Within r²SCAN, N at the Σ9 (221)[1-10] symmetric tilt boundary in face-centred cubic Rh (interstitially segregated, 2.31 solute atoms per square nanometre) is found to have a shortest N-Rh distance of 1.99 Å, a Bader charge of the N solute of -0.83 e and an expansion normal to the boundary, relative to the clean one of 0.10 Å.